Calculations on the (11-20) facet of CsCeS2 (cesium cerium sulfide) [R-3m] (4.2 Å thick) with HSE yield an electron affinity of 1.51 eV.

Calculations on a two-dimensional structure of MnIrCl6 (manganese iridium chloride) [C2] (layer number N = 1) with HLE17 yield an electron affinity of 8.47 eV.

With TASK, we obtain for the (10-10) surface of CaSn2Te3 [P-3m1] (11.6 Å film) an electron affinity of 3.58 eV.

Calculations on the (100) facet of Tl3SeF [P21/m] (15.2 Å thick) with HSE yield an electron affinity of 2.82 eV.

With GGA-PBEsol, we obtain for the (010) facet of Mg3S2Se [Immm] (5.3 Å thick) an electron affinity of 2.79 eV.

Calculations on a two-dimensional structure of CaGe2As2 [R-3m] (layer number N = 1) with rVV10 yield an electron affinity of 3.71 eV.

Calculations on a two-dimensional structure of RhSbSe4 [C2/m] (thickness of 3 layers) with HSE06+D3 yield an electron affinity of 4.85 eV.

Calculations on the (100) facet of CsAsF4 [C2] (11.4 Å thick) with HSEsol+SOC yield an electron affinity of 1.53 eV.

With r2SCAN+rVV10, we obtain for the (11-20) facet of KZnP (potassium zinc phosphide) [P-6m2] (6.0 Å thick) an electron affinity of 2.66 eV.

With MVS, we obtain for the (10-11) facet of CaIr2O6 (calcium iridium oxide) [P-31m] (6.6 Å thick) (remark: doubtful) an electron affinity of 5.33 eV.

Calculations on the (110) facet of Ti-Pt-In-Bi compound Ti2Pt2InBi [I-42d] (4.4 Å thick) with HISS yield an electron affinity of 3.92 eV.

With HSEsol+SOC, we obtain for the (110) surface of La2AuP2O [C2/m] (4.0 Å film) an electron affinity of 2.57 eV.

With HSE06+D3, we obtain for a sheet of HfSnS4 [Pmc21] (3 layers) an electron affinity of 6.02 eV.

Calculations on the (100) facet of CsGaH4 (cesium gallium hydride) [Pnma] (4.9 Å thick) with HSE yield an electron affinity of 1.13 eV.

Calculations on the (11-20) facet of MgPb4S2Se3 [R3m] (8.3 Å thick) with HSE (remark: doubtful: the cells may differ in a second way, such as a distortion that only some of them made, so their differences needn't come from the stated change) yield an electron affinity of 3.00 eV.

With GGA-PBEsol, we obtain for the (010) surface of Ga2S3 [Cm] (5.5 Å film) an electron affinity of 4.29 eV.

With HSEsol, we obtain for the (010) facet of ordered In0.5Ga0.5As0.75Sb0.25 [Cm] (4.2 Å thick) an electron affinity of 3.49 eV.

With HSE, we obtain for the (110) facet of ordered Sr0.5Ca0.5O [P4/mmm] (22.3 Å thick) (remark: doubtful: two programs disagree under PBEsol) an electron affinity of 0.80 eV.

Calculations on a (010) film of CaMgO2 (about 9 Å thick, with Cd for the outermost Mg) with r²SCAN yield an electron affinity of 1.46 eV.

With HSEsol, we obtain for the (001) facet of CdZrF6 (cadmium zirconium fluoride) [Fm-3m] (16.9 Å thick) an electron affinity of 3.66 eV.

With rVV10, we obtain for a two-dimensional structure of SrBiSe2F [P4/nmm] (thickness of 2 layers) an electron affinity of 5.04 eV.

With HSE, we obtain for the (010) facet of CdSn5Se6 (cadmium tin selenide) [C2/m] (12.5 Å thick) an electron affinity of 3.68 eV.

With HSE, we obtain for a (110) thin film of SrTcO3 (strontium technetium oxide) (about 10 Å thick, orientation given in the ordered crystal's axes, with selenium in place of the outermost oxygen) an electron affinity of 3.93 eV.

With r²SCAN, we obtain for the (100) facet of MgBeZn2O4 (magnesium beryllium zinc oxide) [I-42m] (6.6 Å thick) an electron affinity of 5.52 eV.

With rVV10, we obtain for the (010) facet of HgSbTeI [Cm] (10.6 Å thick) an electron affinity of 4.21 eV.

With r²SCAN, we obtain for the (010) facet of Cd2HgSeTe2 [Cm] (4.5 Å thick) an electron affinity of 3.56 eV.

With WC, we obtain for the (110) facet of VGeO4 [I41md] (6.6 Å thick) an electron affinity of 5.34 eV.

With HSE03, we obtain for a two-dimensional structure of BiSb2GaTe6 [Cm] (layer number N = 1) an electron affinity of 4.32 eV.

With HSE, we obtain for the (10-10) facet of SrCa2O3 (strontium calcium oxide) [P-3m1] (6.0 Å thick) an electron affinity of 1.06 eV.

Calculations on the (10-10) facet of AcOH [R-3m] (6.0 Å thick) with BEEF-vdW yield an electron affinity of 2.58 eV.

Calculations on the (10-10) facet of Ba3Se2Po [P-3m1] (16.4 Å thick) with r2SCAN+D3(BJ)-ATM yield an electron affinity of 2.47 eV.

With r2SCAN+rVV10, we obtain for the (010) facet of Pb4O2SBr2 [C2/m] (4.1 Å thick) an electron affinity of 2.76 eV.